DFT results

Within r2SCAN+rVV10, MgZnTe2 (space group P-4m2) is found to have a bulk modulus B0 of 45 GPa.
AgAl₄Y₂Zn₃ (space group #115) was studied in r2SCAN meta-GGA (remark: metallic, and in good metals electrons carry most of the heat), where its K/G equals 1.89, its longitudinal acoustic velocity equals 5.30 km/s, its transverse sound velocity equals 2.95 km/s, its average elastic wave velocity vm equals 3.28 km/s, its Debye temperature θD equals 369 K and its minimum lattice contribution to the thermal conductivity equals 0.89 W m-1 K-1.
Within r2SCAN meta-GGA, BaC₄Mg₃O₁₂ (space group #155) is found to have a bulk modulus B0 of 98 GPa.
CaMo₂O₁₀P₂ (space group #15) was studied in HSE06 hybrid DFT, where its largest absolute integrated magnetization in any Mo atomic sphere equals 1.49 μ_B.
Within r2SCAN meta-GGA, LaPd3Ge (space group Cmcm) is found to have an electric field gradient Vzz at La of 1.59 ×10²¹ V/m², a La-site field-gradient asymmetry parameter of 0.26, an abs(CQ) for La of 7.92 MHz, a highest zero-field quadrupole resonance frequency of the La nuclei of 1.69 MHz, an electric field gradient Vzz at Ge of -3.43 ×10²¹ V/m² and a Ge-site field-gradient asymmetry parameter of 0.80.
Zr4Co2In3Ga2 (space group P2/m) was studied in r2SCAN meta-GGA, where its density of states at the Fermi level equals 0.37 per eV per atom.
Within r2SCAN+rVV10, ClMgS₂Sb (space group #12) is found to have a ΔE_hull of 7 meV per atom, an E_coh of 3.59 eV per atom, a density of 3.66 g/cm3 and a formation energy per atom including spin-orbit coupling of -1.170 eV per atom.
AgCl₆NpRb (space group #163) was studied in r2SCAN+rVV10, where its on-site magnetic moment m_Np equals 2.87 μ_B.
CoIrLa (space group #12) was studied in r2SCAN meta-GGA, where its calculated band gap equals 0.00 eV.
CuHgO₅Pu (space group #15) was studied in r2SCAN shifted to the HSE06 gap, where its refractive index at 589 nm nearly normal to the ab plane equals 2.41, its refractive index nb at 589 nm equals 2.60 and its refractive index n at 8° from [100] (λ = 589 nm) equals 2.79.
Within r2SCAN+U, Ag₂FeMn₂O₁₂P₃ (space group #5) is found to have an on-site magnetic moment m_Fe of -3.99 μ_B.
Within r2SCAN+rVV10, AsCaRb (space group #129) is found to have a rigidity modulus of 12.1 GPa, a Young's modulus of 31.1 GPa, a negative ratio of transverse to axial strain of 0.29, a density of 3.23 g/cm3, a hydrostatic bulk modulus of 24.4 GPa and a universal anisotropy of 1.5.
Within r2SCAN meta-GGA, LaCm₃(PO₄)₄ (space group #8) is found to have a mean La Bader volume of 17.3 Å³, a mean Bader volume per curium atom of 16.5 Å³, a mean P Bader volume of 2.8 Å³ and a mean O Bader volume of 14.9 Å³.
Ga₂MgTe₄ (space group #166) was studied in r2SCAN+rVV10 shifted to the HSE06 gap, where its calculated absorption onset energy minus bandgap equals 0.65 eV, its direct absorption onset at α = 10 μm⁻¹ equals 2.47 eV, its coefficient of direct absorption for 589 nm light equals 3.1 per μm and its ideal solar cell efficiency for a 0.5 μm thick absorber with direct absorption only equals 13.6 %.
EuGa₃Ni₂ (space group #63) was studied in r2SCAN meta-GGA, where its volume dependence of the magnetic moment, ∂ln m/∂ln V equals 0.06 and its hydrostatic bulk modulus equals 97.9 GPa.
Within HSE06 hybrid DFT, BiAl2Te4 (space group P4/nnc) is found to have a calculated direct band gap of 2.31 eV, a bandgap calculated with spin–orbit coupling (SOC) of 1.32 eV and a calculated direct band gap with SOC of 1.48 eV.
Within r2SCAN+rVV10, C₉H₁₁NOS (space group #2) is found to have a mean C Bader volume of 8.8 Å³, a mean H Bader volume of 6.4 Å³, a mean O Bader volume of 18.0 Å³, a mean N Bader volume of 22.5 Å³ and a mean S Bader volume of 23.2 Å³.
Within r2SCAN meta-GGA, K₄O₁₂Pu₃Zr (space group #229) is found to have a shortest Pu–O distance of 2.09 Å, a shortest Zr–O distance of 2.12 Å and a shortest K–O distance of 2.98 Å.
Within r2SCAN+rVV10, Si2Te2I (space group P-1) is found to have a hole effective mass at 19° from the a axis of 0.29 m₀, a mh* (10° from b) of 0.88 m₀ and a m* of holes at 11° from the normal to (001) of 2.1 m₀.
BaBr₄Pt (space group #119) was studied in r2SCAN+rVV10, where its me* in the ab plane equals 0.52 m₀ and its me* along c equals 12 m₀.
Gd₃LaO₁₆V₄ (space group #21) was studied in r2SCAN meta-GGA, where its VBM offset between the two spin channels equals 0.00 eV and its opposite-spin conduction band edge above the CBM equals 0.03 eV.
Within r2SCAN+rVV10, Br₂I₂LaSr (space group #15) is found to have a lanthanum 5d occupation number per atom of 2.0, a mean energy of the filled lanthanum 5d states measured from the Fermi level of -3.96 eV, a lanthanum 4f occupation number per atom of 0.2, a mean energy of the filled lanthanum 4f states measured from the Fermi level of -2.89 eV, an iodine 5p occupation number per atom of 5.5 and a mean energy of the filled iodine 5p states measured from the Fermi level of -5.09 eV.
TaNi4Cu (space group F-43m) was studied in r2SCAN meta-GGA, where its electronic density of states N(EF) with SO coupling equals 0.62 per eV per atom and its cohesive energy with SOC equals 5.13 eV per atom.
InSn₃Zr₁₂ (space group #123) was studied in r2SCAN meta-GGA, where its wavelength of the dip in reflectivity equals 560 nm and its minimum reflectance of the dip equals 50 %.
C₂Sc₇Sn₃ (space group #65) was studied in r2SCAN meta-GGA, where its lightness in the CIE L*a*b* color space equals 74, its colour parameter a* equals -1, its b* coordinate in CIELAB colour space equals 1 and its CIELAB chroma equals 1.
In₃RhY₂ (space group #25) was studied in r2SCAN meta-GGA, where its spectral reflectance R(λ) at 450 nm equals 47 %, its spectral reflectance R(λ) at 550 nm equals 51 %, its spectral reflectance R(λ) at 633 nm equals 56 % and its spectral reflectance R(λ) at 650 nm equals 57 %.
Within HSE06 hybrid DFT, KLiS₅ (space group #2) is found to have a calculated band gap of 0.51 eV.
Hf3ZrO (space group Cm) was studied in r2SCAN meta-GGA, where its electronic density of states N(EF) with SO coupling equals 0.54 per eV per atom and its cohesive energy with SOC equals 6.44 eV per atom.
C12H18Mn3N4O18 (space group P-1) was studied in r2SCAN+U+rVV10, where its mean N Bader volume equals 14.0 Å³, its mean H Bader volume equals 2.2 Å³, its mean Mn Bader volume equals 10.4 Å³, its mean C Bader volume equals 6.6 Å³ and its mean O Bader volume equals 16.3 Å³.
Ca₂PdPt₃ (space group #166) was studied in r2SCAN meta-GGA, where its ΔEf equals -0.95 eV per atom.
Within r2SCAN+U+rVV10, TlCu(CO₃)(OH) (space group #176) is found to have a thallium 6s occupation number per atom of 1.8, a thallium 6s band centre (filled states only, valence band top at zero) of -3.16 eV, a thallium 6p occupation number per atom of 0.7, a thallium 6p band centre (filled states only, valence band top at zero) of -3.45 eV, a copper 3d occupation number per atom of 9.2 and a copper 3d band centre (filled states only, valence band top at zero) of -3.40 eV.
(ClO2)GeF5 (space group C2221) was studied in r2SCAN+rVV10, where its oxygen 2p occupation number per atom equals 4.3, its oxygen 2p band centre (filled states only, valence band top at zero) equals -3.29 eV, its fluorine 2p occupation number per atom equals 5.6 and its fluorine 2p band centre (filled states only, valence band top at zero) equals -1.47 eV.